Relaxed structures from a DFT study of Hf on Mo's site near the interface of amorphous HfO2 on monolayer MoS2

They can include metastable forms and reference structures, such as a clean host or a free molecule. Learned potentials proposed many of the starting structures, and made any amorphous part.

A periodic cell (H8Hf47Mo15O96S32, charge +4), relaxed in r2SCAN+rVV10:
198
Lattice="12.6898 0 0 0 10.9897 0 0 0 19.6023" pbc="T T T"
S 7.652 1.439 1.515
S 10.814 1.445 1.533
S 4.53 1.452 1.547
S 12.431 4.106 1.534
S 6.074 4.18 1.532
S 9.253 4.159 1.532
S 1.352 6.772 1.516
S 7.646 6.906 1.51
S 10.85 6.883 1.491
S 3.033 9.726 1.529
S 6.121 9.696 1.527
S 9.231 9.69 1.517
S 12.36 9.72 1.46
S 1.348 1.387 1.563
S 2.916 4.089 1.571
S 4.456 6.94 1.594
Mo 10.826 8.739 3.032
Mo 6.095 0.51 3.106
Mo 9.231 0.521 3.071
Mo 12.366 0.506 3.083
Mo 2.983 0.565 3.132
Mo 1.312 3.195 3.132
Mo 4.527 3.256 3.126
Mo 7.661 3.263 3.08
Mo 10.837 3.251 3.099
Mo 2.912 5.873 3.127
Mo 12.404 5.935 3.079
Mo 6.073 6.006 3.094
Mo 9.253 6.013 3.056
Hf 1.329 8.726 3.057
Mo 7.657 8.736 3.068
Mo 4.613 8.807 3.116
S 10.788 1.423 4.644
S 9.245 4.193 4.635
S 4.497 6.933 4.648
S 7.676 6.918 4.633
S 10.829 6.904 4.598
S 9.248 9.64 4.574
S 12.347 9.681 4.607
S 1.315 1.359 4.661
S 4.547 1.441 4.695
S 7.672 1.444 4.652
S 2.922 4.096 4.701
S 12.403 4.14 4.665
S 6.112 4.192 4.664
S 1.331 6.797 4.659
S 3.003 9.687 4.663
S 6.156 9.682 4.692
H 9.029 10.11 6.708
H 11.143 7.457 7.097
O 2.486 2.041 7.162
H 9.036 3.424 7.184
O 11.86 10.677 7.213
O 12.023 2.597 7.269
O 12.072 7.527 7.352
O 9.123 10.819 7.354
H 6.278 5.412 7.461
O 6.711 6.282 7.55
Hf 10.689 1.212 7.58
O 1.577 4.79 7.591
O 3.627 6.633 7.609
O 5.301 3.88 7.79
O 4.296 9.812 7.79
O 8.957 2.807 7.931
O 1.885 9.797 7.921
O 5.152 1.099 8.244
Hf 3.081 0.518 8.296
Hf 1.012 2.855 8.266
Hf 3.585 4.754 8.281
O 11.008 4.988 8.355
Hf 12.633 9.318 8.379
Hf 0.102 5.868 8.545
O 7.562 8.979 8.464
Hf 3.24 8.246 8.605
Hf 6.57 2.581 8.661
Hf 5.97 10.212 8.835
O 1.272 7.544 9.02
O 1.011 1.126 9.246
O 7.487 0.677 9.251
Hf 7.203 7.056 9.26
O 9.126 6.409 9.392
O 10.696 8.837 9.391
Hf 9.091 10.054 9.412
O 10.485 0.697 9.462
O 5.293 8.097 9.543
O 2.87 3.223 9.559
O 7.471 4.393 9.564
Hf 9.577 4.375 9.65
O 0.493 4.23 9.835
O 3.738 5.515 10.17
O 3.142 0.195 10.301
O 0.413 9.735 10.325
O 12.211 6.545 10.445
O 5.934 2.538 10.524
O 11.121 3.179 10.588
O 3.04 8.298 10.723
O 8.438 8.52 10.837
O 5.764 10.578 10.766
Hf 10.22 7.352 10.938
O 8.563 2.661 11.015
O 6.491 6.227 11.084
Hf 1.154 0.539 11.156
Hf 0.865 7.98 11.155
Hf 10.305 1.554 11.344
Hf 4.612 7 11.275
O 8.869 10.923 11.318
Hf 7.087 1.049 11.425
O 10.254 5.34 11.381
Hf 2.99 3.965 11.48
Hf 6.838 4.161 11.571
Hf 12.194 4.672 11.652
O 1.523 5.353 11.93
Hf 4.022 10.206 11.856
O 1.79 2.299 12.084
O 11.637 8.271 12.125
O 12.048 0.75 12.214
O 4.905 4.21 12.318
O 5.209 8.61 12.484
O 2.039 10.234 12.461
Hf 8.261 9.285 12.764
O 6.873 2.415 13.045
O 8.202 4.668 13.036
O 9.287 7.386 12.987
O 1.52 7.861 13.004
O 4.521 0.635 13.057
O 3.763 6.53 13.108
O 7.115 10.856 13.17
O 9.814 1.67 13.325
O 12.298 3.566 13.372
O 9.955 9.822 13.544
O 12.204 6.131 13.613
O 2.799 4.01 13.69
Hf 1.813 6.059 13.968
Hf 11.21 0.324 14.128
Hf 1.326 2.598 14.127
Hf 11.065 7.922 14.062
O 6.033 5.939 14.204
Hf 8.536 3.002 14.281
Hf 5.025 7.73 14.326
Hf 5.904 0.877 14.45
Hf 8.063 6.276 14.388
O 7.189 8.307 14.387
Hf 1.616 9.431 14.36
Hf 4.662 4.448 14.461
O 12.266 9.559 14.564
O 1.683 0.537 14.651
O 3.572 9.11 14.829
O 10.002 6.153 15.127
O 4.811 2.492 15.16
Hf 11.584 4.779 15.154
O 12.447 1.751 15.34
O 0.95 4.561 15.316
O 1.403 7.521 15.358
O 10.203 3.257 15.474
O 7.828 4.51 15.525
O 3.462 5.834 15.461
O 7.546 1.766 15.552
O 5.732 10.307 15.69
O 10.226 0.523 15.848
O 9.89 8.712 15.898
O 2.271 2.585 16.112
O 11.99 6.595 16.35
O 5.261 7.799 16.358
O 7.86 6.918 16.476
O 5.292 4.497 16.628
Hf 7.102 8.889 16.569
O 1.65 9.673 16.63
Hf 1.317 0.713 16.707
Hf 3.919 9.505 16.844
Hf 11.228 2.103 17.045
Hf 4.245 2.459 17.114
Hf 10.162 7.088 17.096
O 11.844 4.105 17.16
Hf 0.838 7.736 17.219
O 8.1 10.524 17.212
O 3.356 0.525 17.3
Hf 1.233 3.985 17.287
Hf 7.192 5.075 17.334
O 12.068 0.119 17.377
Hf 3.81 5.994 17.439
Hf 10.236 10.145 17.381
Hf 7.747 1.553 17.522
O 1.624 5.927 17.823
O 3.074 7.916 17.802
O 11.603 8.461 17.934
O 5.808 1.563 17.962
O 0.534 2.192 18.009
O 3.246 3.998 18.068
O 9.76 1.301 18.22
O 7.806 3.439 18.179
O 9.178 5.647 18.244
O 5.677 9.418 18.155
O 8.955 8.474 18.272
O 5.668 6.14 18.535
H 5.875 10.302 18.503
H 9.56 4.834 18.597
H 5.826 7.032 18.873
H 8.81 8.227 19.19

A periodic cell (H8Hf47Mo15O96S32, net moment 2 μB), relaxed in r2SCAN+rVV10:
198
Lattice="12.6898 0 0 0 10.9897 0 0 0 19.6023" pbc="T T T"
S 12.35 9.728 1.442
S 1.32 1.398 1.548
S 4.509 1.448 1.528
S 7.646 1.44 1.505
S 10.806 1.452 1.532
S 12.416 4.118 1.523
S 6.064 4.174 1.518
S 9.247 4.158 1.522
S 1.33 6.791 1.483
S 7.64 6.916 1.494
S 10.832 6.888 1.477
S 3.004 9.726 1.495
S 6.097 9.698 1.523
S 9.225 9.7 1.504
S 2.9 4.105 1.553
S 4.451 6.934 1.568
Mo 9.235 6.008 3.046
Hf 1.312 8.728 3.04
Mo 10.813 8.735 3.016
Mo 6.084 0.519 3.091
Mo 9.22 0.525 3.07
Mo 12.36 0.515 3.076
Mo 2.955 0.554 3.103
Mo 1.304 3.216 3.113
Mo 4.508 3.25 3.104
Mo 7.652 3.265 3.07
Mo 10.823 3.256 3.099
Mo 2.899 5.908 3.1
Mo 6.07 6.006 3.072
Mo 12.392 5.952 3.061
Mo 4.567 8.793 3.095
Mo 7.65 8.75 3.055
S 1.291 1.372 4.638
S 7.655 1.446 4.644
S 6.092 4.193 4.642
S 9.229 4.197 4.632
S 4.488 6.924 4.628
S 7.661 6.925 4.614
S 10.814 6.913 4.584
S 9.243 9.637 4.566
S 12.34 9.675 4.604
S 4.521 1.438 4.673
S 10.78 1.426 4.651
S 2.914 4.117 4.679
S 12.402 4.16 4.653
S 1.318 6.816 4.653
S 2.974 9.694 4.657
S 6.125 9.68 4.666
H 9.023 10.11 6.679
H 11.246 7.43 6.981
O 2.482 2.019 7.208
H 9.017 3.401 7.153
O 12.06 2.573 7.33
O 11.9 10.669 7.28
H 6.291 5.419 7.421
O 12.128 7.507 7.366
O 9.149 10.786 7.355
O 6.702 6.293 7.544
Hf 10.718 1.196 7.554
O 1.591 4.752 7.604
O 3.639 6.613 7.618
O 5.321 3.863 7.775
O 4.304 9.783 7.817
O 8.945 2.804 7.918
O 1.9 9.767 7.962
Hf 3.092 0.503 8.311
O 5.164 1.079 8.251
Hf 1.038 2.843 8.333
Hf 3.592 4.722 8.262
O 11.009 4.979 8.339
Hf 12.653 9.28 8.404
O 7.56 8.966 8.473
Hf 0.096 5.81 8.558
Hf 3.25 8.21 8.631
Hf 6.584 2.579 8.653
Hf 5.974 10.2 8.844
O 1.293 7.497 9.054
O 7.494 0.666 9.245
O 1.036 1.102 9.292
Hf 7.197 7.032 9.256
O 10.462 0.708 9.448
O 9.107 6.422 9.42
O 10.7 8.838 9.408
Hf 9.095 10.051 9.405
O 2.975 3.186 9.568
O 7.467 4.394 9.553
Hf 9.601 4.391 9.607
O 5.292 8.074 9.571
O 0.584 4.247 9.895
O 3.698 5.544 10.146
O 3.162 0.166 10.315
O 12.186 6.535 10.437
O 0.437 9.691 10.356
O 5.941 2.529 10.516
O 11.117 3.181 10.575
O 3.053 8.279 10.762
O 8.437 8.53 10.847
O 5.786 10.563 10.778
Hf 10.21 7.343 10.938
O 8.552 2.644 11.01
O 6.498 6.216 11.092
Hf 1.159 0.509 11.186
Hf 0.874 7.921 11.172
Hf 10.306 1.56 11.324
Hf 4.614 6.957 11.299
O 8.871 10.923 11.315
Hf 7.099 1.056 11.425
Hf 2.933 3.986 11.431
O 10.252 5.329 11.378
Hf 6.842 4.154 11.551
Hf 12.197 4.664 11.629
Hf 4.032 10.177 11.853
O 1.51 5.428 11.955
O 1.786 2.292 12.083
O 11.639 8.253 12.126
O 12.045 0.75 12.201
O 4.878 4.253 12.269
O 5.236 8.593 12.483
O 2.069 10.236 12.487
Hf 8.262 9.291 12.761
O 4.537 0.614 13.049
O 6.855 2.429 13.037
O 8.196 4.673 13.03
O 9.282 7.387 12.987
O 1.509 7.879 13.031
O 3.758 6.547 13.141
O 7.136 10.874 13.182
O 9.809 1.686 13.304
O 12.31 3.57 13.361
O 9.958 9.825 13.521
O 12.2 6.144 13.641
O 2.786 4.017 13.672
Hf 1.793 6.066 13.984
Hf 11.185 0.348 14.141
Hf 1.329 2.588 14.134
Hf 11.066 7.933 14.059
O 6.028 5.951 14.189
Hf 8.54 3.014 14.282
Hf 5.035 7.747 14.334
Hf 5.901 0.883 14.447
Hf 4.645 4.464 14.436
Hf 8.062 6.282 14.39
O 7.195 8.315 14.393
Hf 1.61 9.447 14.38
O 12.26 9.579 14.555
O 1.714 0.534 14.664
O 3.566 9.098 14.835
O 4.796 2.502 15.13
O 10.004 6.163 15.129
Hf 11.575 4.774 15.164
O 12.452 1.756 15.345
O 0.945 4.556 15.314
O 1.381 7.528 15.375
O 7.531 1.785 15.537
O 10.192 3.267 15.461
O 7.818 4.526 15.51
O 3.443 5.818 15.471
O 5.719 10.297 15.666
O 10.189 0.531 15.814
O 9.927 8.71 15.877
O 2.273 2.59 16.102
O 11.998 6.556 16.39
O 5.255 7.795 16.363
O 7.86 6.928 16.472
O 5.296 4.502 16.599
Hf 7.096 8.893 16.584
O 1.65 9.671 16.642
Hf 1.287 0.715 16.712
Hf 3.906 9.51 16.846
Hf 11.233 2.088 17.035
Hf 4.241 2.458 17.093
Hf 10.18 7.107 17.102
O 11.842 4.089 17.154
Hf 0.834 7.729 17.24
O 8.087 10.526 17.171
O 3.351 0.527 17.292
Hf 1.234 3.981 17.284
Hf 7.205 5.07 17.326
O 12.082 0.12 17.406
Hf 3.812 5.988 17.441
Hf 10.27 10.18 17.358
Hf 7.755 1.553 17.505
O 1.636 5.921 17.831
O 3.075 7.913 17.799
O 5.807 1.563 17.916
O 11.615 8.459 17.927
O 0.552 2.212 18.008
O 7.827 3.436 18.147
O 3.258 3.995 18.05
O 5.664 9.435 18.14
O 9.755 1.278 18.195
O 9.181 5.652 18.219
O 8.962 8.5 18.25
O 5.676 6.099 18.517
H 5.856 10.309 18.513
H 9.557 4.863 18.626
H 5.839 6.917 19.002
H 8.839 8.323 19.188

A periodic cell (H8Hf47Mo15O96S32, charge -4), relaxed in r2SCAN+rVV10:
198
Lattice="12.6898 0 0 0 10.9897 0 0 0 19.6023" pbc="T T T"
S 9.355 4.281 1.394
S 3.038 9.816 1.443
S 12.416 9.834 1.421
S 1.372 1.521 1.537
S 4.533 1.541 1.517
S 7.69 1.557 1.486
S 10.876 1.565 1.544
S 2.965 4.237 1.533
S 6.16 4.226 1.545
S 12.462 4.204 1.53
S 1.376 6.911 1.45
S 4.522 7.022 1.538
S 7.719 6.995 1.477
S 10.889 6.974 1.476
S 6.143 9.802 1.506
S 9.291 9.82 1.458
Mo 9.299 6.026 3.046
Mo 12.469 6.052 3.043
Hf 1.379 8.839 3.02
Mo 7.722 8.86 3.017
Mo 10.856 8.855 2.989
Mo 2.973 0.624 3.076
Mo 6.1 0.611 3.067
Mo 9.267 0.623 3.054
Mo 12.461 0.627 3.074
Mo 1.4 3.333 3.108
Mo 4.526 3.328 3.095
Mo 7.882 3.428 3.066
Mo 10.77 3.407 3.095
Mo 2.972 6.047 3.082
Mo 6.139 6.099 3.052
Mo 4.592 8.869 3.062
S 9.293 9.742 4.541
S 1.353 1.483 4.621
S 4.548 1.515 4.646
S 7.692 1.557 4.632
S 6.181 4.265 4.604
S 12.444 4.257 4.627
S 1.369 6.939 4.64
S 4.563 7.021 4.601
S 7.724 7.024 4.585
S 10.88 7.021 4.555
S 6.172 9.766 4.628
S 12.402 9.758 4.593
S 10.828 1.505 4.677
S 2.994 4.258 4.694
S 3.015 9.783 4.654
S 9.302 4.316 4.776
H 8.975 10.123 6.607
H 11.55 7.386 6.653
H 8.941 3.368 7.12
O 2.484 1.983 7.269
H 6.322 5.437 7.266
Hf 10.709 1.175 7.425
O 12.202 7.46 7.377
O 9.159 10.708 7.361
O 11.941 10.675 7.383
O 12.045 2.56 7.46
O 6.664 6.287 7.577
O 3.64 6.579 7.597
O 1.564 4.704 7.655
O 5.327 3.814 7.775
O 8.892 2.824 7.934
O 4.303 9.71 7.872
O 1.909 9.688 8.023
Hf 3.592 4.687 8.179
Hf 3.089 0.431 8.308
O 5.153 1.032 8.271
Hf 1.057 2.793 8.375
O 11.044 4.92 8.422
Hf 12.661 9.232 8.421
O 7.543 8.932 8.5
Hf 6.582 2.551 8.631
Hf 0.099 5.789 8.553
Hf 3.267 8.125 8.681
Hf 5.972 10.172 8.851
O 1.315 7.419 9.126
O 7.483 0.636 9.245
O 1.067 1.052 9.334
Hf 7.178 7.003 9.267
O 10.392 0.735 9.39
O 9.095 6.376 9.421
O 10.7 8.813 9.431
Hf 9.101 10.037 9.373
O 3.026 3.166 9.555
Hf 9.573 4.344 9.612
O 7.434 4.378 9.575
O 5.272 7.997 9.62
O 0.712 4.199 10.036
O 3.619 5.572 10.08
O 3.175 0.101 10.321
O 12.145 6.496 10.427
O 0.449 9.625 10.39
O 5.941 2.495 10.515
O 11.129 3.17 10.593
O 3.054 8.22 10.842
O 5.802 10.522 10.796
Hf 10.184 7.318 10.935
O 8.428 8.5 10.851
O 8.555 2.621 10.993
O 6.518 6.198 11.12
Hf 1.163 0.446 11.213
Hf 0.871 7.835 11.209
Hf 10.305 1.525 11.278
Hf 2.761 4.018 11.336
O 8.864 10.893 11.305
Hf 7.099 1.034 11.42
O 10.215 5.301 11.403
Hf 4.602 6.826 11.353
Hf 6.795 4.131 11.547
Hf 12.152 4.664 11.65
Hf 4.032 10.088 11.839
O 1.45 5.554 11.971
O 1.761 2.263 12.082
O 11.618 8.199 12.135
O 12.027 0.715 12.18
O 4.802 4.376 12.179
O 5.265 8.531 12.47
O 2.091 10.218 12.525
Hf 8.231 9.265 12.757
O 6.808 2.417 13.026
O 8.16 4.642 13.027
O 9.255 7.363 12.995
O 4.534 0.507 13.073
O 1.465 7.893 13.085
O 3.719 6.566 13.217
O 7.146 10.874 13.2
O 9.785 1.671 13.274
O 12.298 3.572 13.362
O 9.932 9.801 13.508
O 2.723 4.038 13.62
O 12.168 6.139 13.69
Hf 1.747 6.076 14.03
Hf 11.151 0.342 14.134
Hf 1.303 2.583 14.134
Hf 11.027 7.927 14.074
O 5.996 5.948 14.17
Hf 8.504 2.982 14.288
Hf 4.583 4.488 14.414
Hf 8.037 6.256 14.392
Hf 5.038 7.771 14.351
O 7.188 8.294 14.403
Hf 1.588 9.442 14.419
Hf 5.875 0.847 14.467
O 12.233 9.579 14.537
O 1.686 0.528 14.665
O 3.536 9.072 14.873
O 4.747 2.496 15.061
O 9.982 6.154 15.144
Hf 11.54 4.762 15.203
O 12.415 1.748 15.322
O 0.909 4.543 15.33
O 10.165 3.248 15.443
O 1.317 7.524 15.424
O 7.505 1.757 15.549
O 7.791 4.505 15.494
O 3.369 5.761 15.502
O 5.691 10.241 15.672
O 10.166 0.505 15.798
O 9.922 8.681 15.874
O 2.234 2.588 16.084
O 5.225 7.743 16.363
O 5.269 4.487 16.534
O 11.969 6.504 16.473
O 7.835 6.89 16.459
Hf 1.265 0.707 16.714
Hf 7.076 8.838 16.65
O 1.621 9.664 16.667
Hf 3.895 9.499 16.888
Hf 11.201 2.057 17.04
Hf 4.212 2.473 17.048
Hf 10.152 7.096 17.135
O 8.074 10.496 17.101
O 3.331 0.522 17.242
O 11.812 4.048 17.154
Hf 1.205 3.969 17.307
Hf 7.196 5.032 17.337
Hf 0.805 7.714 17.305
O 12.057 0.102 17.368
Hf 10.24 10.168 17.381
Hf 7.704 1.495 17.547
Hf 3.791 5.971 17.465
O 5.755 1.583 17.847
O 1.614 5.902 17.835
O 3.035 7.893 17.785
O 11.571 8.467 17.922
O 0.524 2.184 17.985
O 3.232 3.981 18.016
O 7.848 3.386 18.069
O 5.645 9.326 18.147
O 9.732 1.214 18.167
O 9.136 5.635 18.191
O 8.89 8.489 18.235
O 5.657 5.993 18.493
H 9.463 5.008 18.863
H 5.83 9.849 18.947
H 8.757 8.344 19.183
H 5.744 6.444 19.348

A periodic cell (H8Hf47Mo15O96S32, charge -3, net moment 1 μB), relaxed in r2SCAN+rVV10:
198
Lattice="12.6898 0 0 0 10.9897 0 0 0 19.6023" pbc="T T T"
S 1.4 6.926 1.444
S 3.067 9.845 1.448
S 12.451 9.834 1.4
S 1.398 1.529 1.525
S 7.717 1.549 1.485
S 4.569 1.568 1.517
S 10.909 1.559 1.514
S 9.341 4.221 1.487
S 12.499 4.232 1.512
S 6.154 4.284 1.522
S 7.751 7.045 1.489
S 10.904 6.992 1.471
S 4.548 7.052 1.54
S 6.141 9.832 1.497
S 9.319 9.827 1.45
S 2.988 4.251 1.551
Mo 9.311 0.64 3.041
Mo 9.326 6.029 3.035
Mo 12.489 6.066 3.039
Hf 1.406 8.854 3.012
Mo 7.709 8.932 3.019
Mo 10.895 8.878 2.976
Mo 6.146 0.631 3.072
Mo 12.472 0.623 3.056
Mo 3.005 0.656 3.075
Mo 1.39 3.345 3.096
Mo 4.587 3.367 3.094
Mo 7.748 3.37 3.061
Mo 10.899 3.355 3.095
Mo 2.995 6.075 3.079
Mo 6.163 6.132 3.055
Mo 4.61 8.893 3.067
S 10.893 7.044 4.541
S 9.334 9.755 4.531
S 1.369 1.496 4.612
S 4.581 1.547 4.65
S 7.734 1.548 4.629
S 10.864 1.512 4.65
S 6.179 4.314 4.622
S 12.49 4.282 4.637
S 1.39 6.957 4.638
S 4.582 7.045 4.609
S 7.767 7.067 4.571
S 3.035 9.813 4.648
S 6.174 9.795 4.645
S 12.437 9.764 4.589
S 3.001 4.268 4.66
S 9.314 4.264 4.661
H 8.993 10.107 6.624
H 11.506 7.41 6.67
H 8.941 3.361 7.125
O 2.487 2.014 7.276
H 6.279 5.41 7.343
O 11.902 10.671 7.35
O 12.026 2.566 7.428
O 12.182 7.476 7.368
O 9.135 10.72 7.362
Hf 10.687 1.18 7.474
O 1.562 4.715 7.643
O 6.671 6.267 7.57
O 3.633 6.569 7.635
O 5.308 3.82 7.79
O 8.889 2.806 7.926
O 4.285 9.733 7.856
O 1.886 9.716 8.003
Hf 3.57 4.677 8.233
Hf 3.075 0.457 8.315
O 5.143 1.039 8.274
Hf 1.027 2.809 8.373
O 11 4.943 8.383
Hf 12.639 9.245 8.407
O 7.536 8.926 8.497
Hf 6.568 2.547 8.644
Hf 0.077 5.786 8.556
Hf 3.237 8.155 8.655
Hf 5.959 10.167 8.848
O 1.291 7.438 9.107
O 7.472 0.63 9.249
O 1.034 1.061 9.321
Hf 7.171 6.995 9.266
O 10.39 0.721 9.41
O 9.083 6.383 9.433
O 10.687 8.813 9.43
Hf 9.083 10.027 9.384
O 2.978 3.165 9.595
O 7.435 4.369 9.575
Hf 9.572 4.353 9.611
O 5.27 8.023 9.599
O 0.606 4.218 9.956
O 3.652 5.536 10.136
O 3.153 0.13 10.327
O 12.147 6.504 10.438
O 0.428 9.644 10.377
O 5.929 2.49 10.521
O 11.1 3.159 10.592
O 3.04 8.248 10.798
O 5.777 10.522 10.789
Hf 10.182 7.316 10.943
O 8.416 8.497 10.858
O 8.534 2.611 11.008
O 6.484 6.184 11.114
Hf 1.146 0.465 11.205
Hf 0.854 7.868 11.193
Hf 10.287 1.522 11.3
Hf 4.594 6.899 11.318
O 8.851 10.887 11.313
Hf 7.083 1.022 11.427
Hf 2.861 3.991 11.416
O 10.22 5.3 11.395
Hf 6.806 4.117 11.557
Hf 12.16 4.647 11.639
Hf 4.015 10.125 11.853
O 1.464 5.462 11.973
O 1.757 2.265 12.094
O 11.614 8.21 12.14
O 12.018 0.716 12.19
O 4.829 4.25 12.248
O 5.228 8.553 12.489
O 2.063 10.211 12.512
Hf 8.228 9.255 12.766
O 6.823 2.397 13.04
O 8.169 4.634 13.033
O 9.254 7.354 12.998
O 4.524 0.548 13.068
O 1.48 7.867 13.06
O 3.722 6.528 13.16
O 7.123 10.85 13.197
O 9.78 1.658 13.291
O 12.287 3.558 13.368
O 9.927 9.792 13.518
O 2.739 4.009 13.668
O 12.171 6.129 13.679
Hf 1.754 6.054 14.014
Hf 11.15 0.326 14.142
Hf 1.294 2.568 14.142
Hf 11.028 7.912 14.077
O 5.998 5.921 14.173
Hf 8.507 2.975 14.293
Hf 5.011 7.723 14.346
Hf 4.603 4.449 14.437
Hf 8.034 6.247 14.397
O 7.169 8.277 14.4
Hf 1.583 9.425 14.407
Hf 5.877 0.841 14.471
O 12.23 9.561 14.546
O 1.682 0.511 14.669
O 3.535 9.063 14.861
O 4.753 2.471 15.102
O 9.978 6.138 15.143
Hf 11.542 4.75 15.192
O 12.412 1.732 15.333
O 0.912 4.534 15.333
O 1.321 7.51 15.405
O 10.164 3.237 15.454
O 7.784 4.492 15.503
O 3.405 5.797 15.478
O 7.503 1.748 15.552
O 5.687 10.252 15.686
O 10.16 0.492 15.807
O 9.907 8.67 15.878
O 2.229 2.568 16.098
O 11.966 6.505 16.449
O 5.225 7.745 16.358
O 7.832 6.88 16.466
O 5.264 4.475 16.558
Hf 7.071 8.834 16.635
Hf 1.257 0.69 16.719
O 1.619 9.648 16.657
Hf 3.891 9.487 16.876
Hf 11.197 2.049 17.043
Hf 4.205 2.443 17.078
Hf 10.149 7.083 17.13
O 8.063 10.488 17.13
O 11.807 4.046 17.158
O 3.323 0.504 17.267
Hf 1.2 3.954 17.306
Hf 7.187 5.025 17.339
Hf 0.803 7.704 17.285
O 12.051 0.088 17.38
Hf 10.234 10.154 17.384
Hf 7.708 1.496 17.54
Hf 3.785 5.964 17.456
O 1.611 5.892 17.825
O 3.036 7.883 17.785
O 5.762 1.57 17.881
O 11.57 8.451 17.92
O 0.514 2.174 17.995
O 3.225 3.972 18.025
O 7.838 3.386 18.098
O 5.64 9.308 18.149
O 9.726 1.215 18.177
O 9.136 5.623 18.209
O 8.896 8.474 18.241
O 5.649 6.006 18.495
H 9.483 4.933 18.792
H 5.831 9.929 18.869
H 8.748 8.305 19.182
H 5.761 6.567 19.277
